First-principles data

Electrons in C16H16N2O10Zn (P1) was studied in r²SCAN+SOC, where its peak τ-scaled power factor σS²/τ at 300 K equals 4.7 ×10¹⁰ W/(m K² s), its peak τ-scaled power factor σS²/τ at 600 K equals 5.7 ×10¹⁰ W/(m K² s) and its peak τ-scaled power factor σS²/τ at 900 K equals 5.0 ×10¹⁰ W/(m K² s).